Simulation summary

Within HISS, SrPdP (strontium palladium phosphide) (#187) is found to have a V/N of 22 Å^3/atom.
Within HSE06 hybrid DFT, AgAl₂B₆ (silver aluminum boride) (#191) is found to have an E_form of 0.2 eV atom⁻¹.
Within PET-OMAD-S (machine-learned potential), intermetallic Y₃AgZn₂ (#164) is found to have a bulk modulus B of 63 GPa.
Ba₃RhO₆ (barium rhodium oxide) (#12) was studied in HSE12s (remark: not the ground state), where its V/N equals 16 Å^3/atom.
Within r2SCAN meta-GGA, Be5Hf (P6/mmm) is found to have a single-crystal elastic constant C33 of 292.6 GPa, a single-crystal elastic constant C44 of 173.9 GPa, a Hill-averaged Poisson ratio of 0.144, a polycrystalline longitudinal sound velocity of 7.040 km/s, a transverse elastic wave velocity in the polycrystal of 4.539 km/s and a Debye temperature ΘD from the average sound velocity of 685.9 K.
Within SevenNet-l3i5 (machine-learned potential), intermetallic NbPtAl₂ (#123) (under uniaxial strain of +1.5% in the [001] direction) is found to have a V/N of 16 Å^3/atom.
Cs₄Li₄Te₃S (#107) was studied in PET-MAD-S 1.6 (machine-learned potential) (remark: without LO-TO splitting), where its top zone-centre optical mode equals 338 cm^-1.
Within rVV10, InAsS₃ (#12) (remark: doubtful) is found to have a directionally averaged hole effective mass (harmonic mean) of 0.833 m₀.
Within HSE06 hybrid DFT, LuCuOS (#166) (remark: doubtful: it includes the strain energy of another functional's geometry) is found to have an E_form of -2.2 eV atom⁻¹.
Within HSE06 hybrid DFT, RbIn₂IBr₂ (#139) is found to have a V/N of 42 Å^3/atom.
Within DFT (PBEsol), HfNbVN₃ (hafnium niobium vanadium nitride) (#8) is found to have a V/N of 10 Å^3/atom.
IrPS (Pmn21) was studied in r2SCAN meta-GGA, where its D_calc equals 9.015 g/cc, its mean nearest-neighbour distance equals 2.237 Å, its lattice parameter a equals 3.614 Å, its lattice constant b equals 4.590 Å, its c lattice constant equals 5.668 Å and its average nearest-neighbor distance at the 4-coordinate S site equals 2.360 Å. Experimentally, IrPS (pyrite type) has a density of 9.4 g/cm³ (298 K, X-ray density).
Within DFT (PBEsol), YInSe₂ (yttrium indium selenide) (#166) is found to have a V/N of 27 Å^3/atom.
Within HSE06 hybrid DFT, CdSn₂ZnO₄ (cadmium tin zinc oxide) (#6) is found to have a lattice parameter a of 4.848 Å, a lattice constant b of 3.281 Å, a c lattice constant of 7.893 Å, a D_calc of 6.339 g/cc, a mean nearest-neighbour distance of 2.037 Å and a β (conventional cell) of 90.91 °.
Within r2SCAN meta-GGA, NbVO₅ (niobium vanadium oxide) (#31) (+2.4% isotropic strain within the (001) plane) is found to have a lattice parameter a of 3.788 Å, a lattice constant b of 4.126 Å, a c lattice constant of 12.09 Å, a D_calc of 3.936 g/cc, a mean nearest-neighbour distance of 1.764 Å and a minimum first-shell distance around V of 1.578 Å.
AgInAt₄ (#82) was studied in HSE06 hybrid DFT, where its calculated smallest valence-to-conduction band gap at the same k-point equals 2.148 eV.